Calculated properties

Q: What does r2SCAN+D3(BJ) give for a Pd$_3$Se$_4$(110) slab (C2/m, no. 12) (10.9 Å slab)?
A: The work function is 5.31 eV.